Calculated properties

With r2SCAN, we obtain for monoclinic Ca2Mg(BO3)2 (space group C2/m, #12) (T = 300 K) a lattice thermal conductivity along the a axis within a single 100 nm grain of 3.4 W/m·K, a κL along b in a single 100 nm grain of 3.7 W/m·K and a lattice thermal conductivity along the c axis within a single 100 nm grain of 3.0 W/m·K.
With r2SCAN, we obtain for rhombohedral Y6RuO12 (space group R-3, #148) (T = 300 K) a lattice thermal conductivity along the a axis within a single 100 nm grain of 2.3 W/m·K, a κL along b in a single 100 nm grain of 2.3 W/m·K and a lattice thermal conductivity along the c axis within a single 100 nm grain of 2.9 W/m·K.
Calculations on monoclinic Sr3CoRhO6 (space group C2/c, #15) (T = 300 K) with r2SCAN+U yield a lattice thermal conductivity along the a axis within a single 100 nm grain of 1.8 W/m·K, a κL along b in a single 100 nm grain of 1.5 W/m·K and a lattice thermal conductivity along the c axis within a single 100 nm grain of 2.0 W/m·K.
With r2SCAN+U, we obtain for monoclinic Ni(VO)2(PO4)2 (space group P21/c, #14) (T = 600 K) a lattice thermal conductivity along the a axis within a single 100 nm grain of 2.6 W/m·K, a κL along b in a single 100 nm grain of 2.6 W/m·K and a lattice thermal conductivity along the c axis within a single 100 nm grain of 2.2 W/m·K.
Calculations on monoclinic Be2Sn2As3P (space group C2, #5) (T = 600 K) with r2SCAN yield a lattice thermal conductivity along the a axis within a single 100 nm grain of 4.3 W/m·K, a κL along b in a single 100 nm grain of 4.6 W/m·K and a lattice thermal conductivity along the c axis within a single 100 nm grain of 4.8 W/m·K.
Calculations on triclinic Fe2InSnO6 (space group P1, #1) (T = 600 K) with r2SCAN+U yield a lattice thermal conductivity along the a axis within a single 100 nm grain of 3.0 W/m·K, a κL along b in a single 100 nm grain of 3.2 W/m·K and a lattice thermal conductivity along the c axis within a single 100 nm grain of 3.0 W/m·K.
With r2SCAN+rVV10, we obtain for orthorhombic Ba2MgSbAs (space group Cmc21, #36) (T = 300 K) a lattice thermal conductivity along the a axis within a single 100 nm grain of 1.2 W/m·K, a κL along b in a single 100 nm grain of 0.61 W/m·K and a lattice thermal conductivity along the c axis within a single 100 nm grain of 1.1 W/m·K.
Calculations on K2Mo2O7 (space group P-1) (at 300 K) with r2SCAN yield a lattice thermal conductivity along the a axis within a single 100 nm grain of 0.67 W/m·K, a κL along b in a single 100 nm grain of 1.1 W/m·K and a lattice thermal conductivity along the c axis within a single 100 nm grain of 0.75 W/m·K.
With r2SCAN, we obtain for tetragonal Ta2NiRuSn2 (space group I-42d, #122) (T = 600 K) a lattice thermal conductivity along the a axis within a single 100 nm grain of 4.2 W/m·K, a κL along b in a single 100 nm grain of 4.2 W/m·K and a lattice thermal conductivity along the c axis within a single 100 nm grain of 3.8 W/m·K.
Calculations on ZnMnF6 (space group R-3) (at 300 K) with r2SCAN+U yield a lattice thermal conductivity along the a axis within a single 100 nm grain of 3.6 W/m·K, a κL along b in a single 100 nm grain of 3.6 W/m·K and a lattice thermal conductivity along the c axis within a single 100 nm grain of 4.9 W/m·K.
Calculations on orthorhombic YMgScS4 (space group Imma, #74) (T = 300 K) with r2SCAN yield a lattice thermal conductivity along the a axis within a single 100 nm grain of 4.0 W/m·K, a κL along b in a single 100 nm grain of 4.7 W/m·K and a lattice thermal conductivity along the c axis within a single 100 nm grain of 4.0 W/m·K.
With r2SCAN+U, we obtain for monoclinic WO2F (space group C2/c, #15) (T = 300 K) a lattice thermal conductivity along the a axis within a single 100 nm grain of 9.7 W/m·K, a κL along b in a single 100 nm grain of 11 W/m·K and a lattice thermal conductivity along the c axis within a single 100 nm grain of 11 W/m·K.
Calculations on triclinic Zn2V3O8 (space group P1, #1) (T = 600 K) with r2SCAN+U yield a lattice thermal conductivity along the a axis within a single 100 nm grain of 3.4 W/m·K, a κL along b in a single 100 nm grain of 2.5 W/m·K and a lattice thermal conductivity along the c axis within a single 100 nm grain of 3.4 W/m·K.
Calculations on orthorhombic CaMg3O4 (space group Cmmm, #65) (T = 600 K) with r2SCAN yield a lattice thermal conductivity along the a axis within a single 100 nm grain of 5.4 W/m·K, a κL along b in a single 100 nm grain of 5.4 W/m·K and a lattice thermal conductivity along the c axis within a single 100 nm grain of 5.8 W/m·K.
Calculations on orthorhombic Li2Ga2GeS6 (space group Fdd2, #43) (T = 300 K) with r2SCAN yield a lattice thermal conductivity along the a axis within a single 100 nm grain of 1.3 W/m·K, a κL along b in a single 100 nm grain of 0.93 W/m·K and a lattice thermal conductivity along the c axis within a single 100 nm grain of 0.86 W/m·K.
With r2SCAN+U, we obtain for tetragonal SrLaCrO4 (space group I4mm, #107) (T = 300 K) a lattice thermal conductivity along the a axis within a single 100 nm grain of 4.2 W/m·K, a κL along b in a single 100 nm grain of 4.2 W/m·K and a lattice thermal conductivity along the c axis within a single 100 nm grain of 3.7 W/m·K.